First-principles data

SnSe (Fmm2), at 2 GPa
functional: r²SCAN+rVV10
remark: without LO-TO splitting
highest Γ-point phonon frequency: 165 cm⁻¹

InB3N2As2 (Amm2, orthorhombic)
functional: PBEsol
remark: without LO-TO splitting
highest Γ-point phonon frequency: 1311 cm⁻¹

Nb4B2SnO (P-6m2)
functional: r2SCAN
remark: without LO-TO splitting
highest Γ-point phonon frequency: 695 cm⁻¹

CsTlIn2Br4 (P2/m)
functional: AM05
remark: without LO-TO splitting
highest Γ-point phonon frequency: 97 cm⁻¹

InSnO3 (P-31m, trigonal)
functional: HSE06+D3(BJ)
remark: without LO-TO splitting
highest Γ-point phonon frequency: 743 cm⁻¹

Ca2Cu2Sn (Cmmm, orthorhombic), in the unit cell of Y2Cu2Sn
functional: r2SCAN
remark: without LO-TO splitting
highest Γ-point phonon frequency: 213 cm⁻¹

KIrS2 (R3m, rhombohedral), uniaxial strain ε = +3% along [0001]
functional: HSE06
remark: without LO-TO splitting
highest Γ-point phonon frequency: 347 cm⁻¹

CuAgCdSiS2Te2 (C2)
functional: PET-OMat-S (machine-learned potential)
remark: without LO-TO splitting
highest Γ-point phonon frequency: 425 cm⁻¹

NbNi2Si2 (I4/mmm, tetragonal)
functional: PBEsol
remark: without LO-TO splitting
highest Γ-point phonon frequency: 552 cm⁻¹

NaGaIn2Br6 (R-3)
functional: PBEsol
remark: without LO-TO splitting
highest Γ-point phonon frequency: 183 cm⁻¹

CoPt2Fe2 (I4mm, tetragonal)
functional: PBEsol
remark: without LO-TO splitting
highest Γ-point phonon frequency: 275 cm⁻¹

B19 TiAu, ε_biax = -3% in the (100) plane, all other strains zero
functional: PBEsol
remark: without LO-TO splitting
highest Γ-point phonon frequency: 271 cm⁻¹

AgCd2AlTe4 (I-42m, tetragonal), under biaxial strain of +3% in the (001) plane
functional: PBEsol
remark: without LO-TO splitting
highest Γ-point phonon frequency: 294 cm⁻¹

Pb2Zn3S3Se2 (R3m, rhombohedral), in the unit cell of Hg2Zn3S3Se2
functional: PET-MAD-S 1.6 (machine-learned potential)
remark: without LO-TO splitting
highest Γ-point phonon frequency: 331 cm⁻¹

YNiHgGe2 (I-4m2, tetragonal), under biaxial strain of +2.25% in the (001) plane
functional: HISS
remark: without LO-TO splitting
highest Γ-point phonon frequency: 288 cm⁻¹

L12 Ag3In, uniaxial strain ε = -1% along [111]
functional: BEEF-vdW
remark: doubtful: the k-mesh, or the interpolation on it, may be too coarse; without LO-TO splitting
highest Γ-point phonon frequency: 136 cm⁻¹

V3Ag (Cmmm, orthorhombic)
functional: PBEsol
remark: without LO-TO splitting
highest Γ-point phonon frequency: 268 cm⁻¹

YInSe2 (R3m)
functional: r2SCAN
remark: without LO-TO splitting
highest Γ-point phonon frequency: 197 cm⁻¹

ordered In0.5Al1.5NP (P3m1, trigonal), in the unit cell of GaAl3N2P2
functional: r2SCAN
remark: without LO-TO splitting
highest Γ-point phonon frequency: 767 cm⁻¹

LiKSO4 (I-4, tetragonal), in the unit cell of LiAgSO4
functional: r²SCAN+D3(BJ)
remark: without LO-TO splitting
highest Γ-point phonon frequency: 1175 cm⁻¹

H3OCl (R3m, rhombohedral)
functional: LDA
remark: doubtful: it relaxed to a cell whose proportions differ from the given one's by over 8%; without LO-TO splitting
highest Γ-point phonon frequency: 2779 cm⁻¹

LaYMo2N6 (Amm2, orthorhombic), under biaxial strain of -0.75% in the (010) plane
functional: r2SCAN
remark: without LO-TO splitting
highest Γ-point phonon frequency: 949 cm⁻¹

SrCaNI (P-3m1)
functional: MACE-MPA-0+D3(BJ) (machine-learned potential)
remark: without LO-TO splitting
highest Γ-point phonon frequency: 374 cm⁻¹

Na2YSbS4 (P2/m, monoclinic)
functional: r2SCAN
remark: without LO-TO splitting
highest Γ-point phonon frequency: 278 cm⁻¹